Calculated properties

r2SCAN gives S migration by the interstitial mechanism in monoclinic ZrO2 (P21/c) (path: the lowest for long-range travel within one plane, charge +2) (remark: not checked against measurements) a migration energy ΔE<sub>m</sub> of 2.43 eV.
DD-r²SCAN + one-dimensional multiphonon theory with HSE06 coupling gives W on In's site next to a vacancy of Ga in InGaZnO4 (P2/m) (with its cations ordered, on the In site with 6 O neighbours at a mean 2.19 Å, net spin 2 μB at charge +2 and 1 μB at charge +1) (remark: from an extrapolated curve; other routes probably dominate; such values missed their lab check badly, and real capture can be far faster) a direct multiphonon electron capture cross-section at room temperature, charge state +2 of 3.8e-19 cm².
HSE06 gives a Ca substitutional on B in zinc-blende BN (remark: this charge state isn't settled) a shortest Ca–N bond length, q = +1 of 1.93 Å, a magnitude of the Ca displacement from its lattice site for defect charge +1 of 0.25 Å, a shortest Ca–N bond length, q = -1 of 1.94 Å and a magnitude of the Ca displacement from its lattice site for defect charge -1 of 0.03 Å.
r2SCAN predicts that an In atom (bonded to 6 O; 2.55 Å from the defect) at interstitial H (charge +1; as a hydroxyl; nearest metals Zn at 2.4 Å, In at 2.5 Å, In at 2.6 Å, In at 2.7 Å and In at 3.0 Å) in amorphous indium gallium zinc oxide with an atomic ratio of In:Ga:Zn = 5:1:6 (remark: such values missed their lab check, which had only other elements; a learned potential made the glass; the structure isn't a minimum in HSE06; the sign means little, as η is near 1) has a C_Q(¹¹⁵In) of -114 MHz and a η (EFG) of 0.90.